crystal & symmetry & method & result \\
\hline
Sr3PdCu & P21/m & r2SCAN meta-GGA & shortest Pd–Cu bond length 2.58 Å; shortest Sr–Pd bond length 3.07 Å; shortest Sr–Cu bond length 3.13 Å \\
rhombohedral Sr$_3$V$_2$S$_8$ & R$\bar{3}$m & r2SCAN meta-GGA & shortest V–S bond length 2.12 Å; shortest Sr–S bond length 2.89 Å \\
tetragonal Ti$_3$Al & I4/mmm & r2SCAN meta-GGA & shortest Ti–Al bond length 2.80 Å; distance between nearest titanium atoms 2.80 Å \\
CsRa2Cr2F11 & I4/mmm & r2SCAN+U & shortest Cr–F bond length 1.91 Å; shortest Ra–F bond length 2.84 Å; shortest Cs–F bond length 3.16 Å \\
Na6Ca3U2O12 & C2 & r2SCAN meta-GGA & shortest U–O bond length 2.03 Å; shortest Ca–O bond length 2.26 Å; shortest Na–O bond length 2.28 Å \\
Cu3ZnFe4O12 & Im-3 & r2SCAN+U & shortest Cu–O bond length 1.85 Å; shortest Fe–O bond length 1.97 Å; shortest Zn–O bond length 2.58 Å \\
orthorhombic CrCoNiRh & Pmmm & r2SCAN meta-GGA & shortest Co–Rh bond length 2.56 Å; shortest Cr–Ni bond length 2.56 Å \\
monoclinic C$_4$H$_{16}$ClN$_8$NpO$_6$ & C2/c & r2SCAN+rVV10 & shortest N–H bond length 1.01 Å; shortest C–O bond length 1.27 Å; shortest Np–O bond length 1.83 Å; shortest H–Cl bond length 2.28 Å \\
orthorhombic AgGeTe$_2$ & Pmn2$_1$ & r2SCAN+rVV10 & shortest Ge–Te bond length 2.61 Å; shortest Ag–Te bond length 2.74 Å \\
Tl2InTiBr6 & P-1 & r2SCAN+U+rVV10 & shortest Ti–Br bond length 2.58 Å; shortest In–Br bond length 3.16 Å; shortest Tl–Br bond length 3.30 Å \\
tetragonal Zr$_2$SnSb$_2$ & P4/mbm & r2SCAN meta-GGA & shortest Zr–Sb bond length 2.98 Å; shortest Zr–Sn bond length 2.99 Å \\
cubic Ac$_2$ZnCoO$_6$ & Fm$\bar{3}$m & r2SCAN+U & shortest Co–O bond length 1.89 Å; shortest Zn–O bond length 2.03 Å; shortest Ac–O bond length 2.77 Å \\
monoclinic Y$_2$RuGeSi & C2/m & r2SCAN meta-GGA & shortest Ru–Ge bond length 2.45 Å; shortest Ru–Si bond length 2.50 Å; shortest Y–Ge bond length 2.91 Å; shortest Y–Si bond length 2.93 Å \\
tetragonal TiV$_2$Mn$_3$ & P4/mmm & r2SCAN meta-GGA & shortest V–Mn bond length 2.53 Å; shortest Ti–Mn bond length 2.64 Å \\
orthorhombic KPaVO$_4$ & Imma & r2SCAN+U & shortest Pa–O bond length 2.10 Å; shortest V–O bond length 2.19 Å; shortest K–O bond length 2.44 Å \\
VCoNi2 & I-4m2 & r2SCAN meta-GGA & shortest Co–Ni bond length 2.49 Å; shortest V–Co bond length 2.49 Å; shortest V–Ni bond length 2.49 Å \\